crystal & space group & method & result \\
\hline
Cu$_4$TaO$_4$ & P2 & r²SCAN & theoretical density 7.16 g/cc; energy above the convex hull of competing phases 52 meV per atom; E$_{coh}$ 5.28 eV per atom; DOS at the Fermi level 0.03 per eV per atom \\
Be$_3$Sb$_2$P$_4$ & P2$_1$ & r²SCAN+rVV10 & theoretical density 3.80 g/cc; energy above the convex hull of competing phases 105 meV per atom; E$_{coh}$ 3.68 eV per atom \\
Cu3HfO5 & P21 & r²SCAN & E$_{form}$ -1.7 eV per atom \\
Fe$_3$Pd$_4$Au & P4/mmm & r²SCAN & B$_0$ 175 GPa \\
CdIn$_2$PbAs$_4$ & I-42m & r²SCAN+rVV10 & B$_0$ 55 GPa \\
RbBaBi6 & Fm-3m & r²SCAN+rVV10 & total magnetic moment per atom 0.0 μB per atom \\
InZr$_2$TiN$_5$ & Pnma & r²SCAN & computed band-gap energy 1.1 eV \\
Sr2LaSi & P21/c & r²SCAN & theoretical density 3.48 g/cc; energy above the convex hull of competing phases 21 meV per atom; E$_{coh}$ 3.45 eV per atom; DOS at the Fermi level 0.47 per eV per atom \\